First-principles data

Calculations on the reaction N-GaMe2* + NH3 + NH3 → N-GaMe(NH2)* + CH4 + NH3 (co-reactant's ligand exchange; following N-H* + GaMe3 → N-GaMe2* + CH4; the grafted Ga is bonded to one N and one NH2 of the surface) on β-Si3N4(0001) surface with 6.0 NH2/nm² and 6.0 NH/nm² (1.50 nm² supercell) with r2SCAN+rVV10 (remark: not checked against measurements; other bonds change too) yield a ΔE_rxn (separated reactants → separated products) of -0.47 eV and a desorption energy of both gaseous products of 0.43 eV. Calculations on the etch step (*Ge)(*GeH)2GeF + HF(g) + H2O(g) → (*GeH)2GeF2 + *GeH + H2O(g) (HF breaking the Ge-Ge back bond, with H2O as the proton's relay) on slab of Ge(110) whose top-layer atoms are each capped with one H (1.36 nm² surface cell) with RPBE//r2SCAN+rVV10 (remark: r2SCAN+rVV10 missed its lab check on barriers; a higher saddle may lie on the way; a lower path may exist) yield an intrinsic activation barrier (referenced to the adsorbed reactants) of 2.11 eV, a transition state energy ETS referenced to the free reactants of 1.64 eV and an E(TS) − E(adsorbed products) of 1.04 eV. With optB88-vdW//rev-vdW-DF2, we obtain for the reaction Si3H8* → SiH3SiH2SiH2* + H* on Si-terminated PtSi(011) (axes b < a < c) precovered with 3.8 CH2CHCH2 per nm² (1.58 nm² cell) (remark: the same calculation in rev-vdW-DF2 missed its lab check on clean surfaces' barriers; the saddle has no imaginary mode on a rigid slab; it binds differently on the clean surface) an ETS(covered) − ETS(clean), both relative to the gas phase of 0.42 eV. With DFT (r2SCAN), we obtain for interstitial C in the Σ11 (113)[1-10] symmetric tilt GB of CaF2-structured CoSi2 (most energetically favourable interstice, solute density of one atom per 0.94 nm²) (remark: not checked against measurements; it's nearly two separate defects in one place) a segregation energy from its most stable form, which pushes one Co off its site into an interstice, in bulk CoSi2 (negative if bound) of -0.83 eV. With DFT (r2SCAN), we obtain for an O atom (neighbours Zn at 1.92 Å (which has 4 O), Zn at 1.92 Å (4 O), Zn at 1.96 Å (4 O), In at 2.15 Å (6 O); 2.64 Å from the defect) at an O vacancy (charge +2; the missing O was bonded to 1 Ga and 2 Zn; nearest metals Zn at 2.3 Å, Zn at 2.4 Å, Ga at 2.5 Å, Zn at 2.9 Å and Ga at 3.0 Å) in amorphous In-Ga-Zn oxide (In:Ga:Zn = 1:3:6) (remark: not checked against measurements; a learned potential made the glass; without the cell's charged background, about 0.2 eV higher per unit of positive charge; with the core hole its sign may differ) an initial-state O 1s core-level shift (CLS) from the mean O binding energy in the defect-free film of 0.25 eV and a ΔEB(O 1s, initial state) with respect to the same site in the defect-free cell of 0.62 eV. Calculations on diffusive transport of ruthenium along the Cu(111)/TiN(111) coincidence interface (TiN terminated by Ti) (near-coincidence 4:3 cell, rotated through 30°, TiN layer under -2.4% and -2.4% in-plane strain) with DFT (r2SCAN) (remark: this method missed its lab check; an idealized interface; may depend on the cell's width) yield a segregation energy from the Cu lattice interior, most stable bulk site as reference (negative = stable segregation) of -1.01 eV. With HISS, we obtain for Ga vacancy (V_Ga) near the heterojunction of pseudomorphic Al0.25Ga0.75N with GaN(0001) (6.1 Å into the Al0.25Ga0.75N from interface 2, the N-face (000-1) of GaN against Al0.25Ga0.75N, site bonded to 4 N) (remark: one site in one model; a metastable level in HSE06; the defect moves or rebonds away from this site; includes a wider rearrangement of the stack; a broken-symmetry spin state; the same calculation in HSE06 missed its lab check) an energy of the +2/+1 transition level relative to the valence-band edge of GaN of 0.26 eV. With rev-vdW-DF2, we obtain for Cl diffusion in Ir (bulk) (remark: the same calculation in r2SCAN missed its lab check) a Q (formation + migration) of 3.19 eV.